DFT results

When the etch step *GaF2 + HF(g) → *GaF2-F + H (on 1 N) (HF splitting its H-F bond) on GaN(0001):F (3 F per 4 top Ga) (A = 1.05 nm² per surface cell) is calculated with RPBE//r2SCAN+rVV10 (remark: not checked against measurements; other bonds change too; the polar slab has an unscreened field; the product isn't quite the equation's), the backward reaction barrier is 0.64 eV. We ran rev-vdW-DF2 on Hf(NH2)I* → HfI* + NH2* on Hf/N-terminated HfN(100) (remark: this method puts whole depositions too far uphill) and found that its energy of reaction with all species adsorbed separately is 1.42 eV.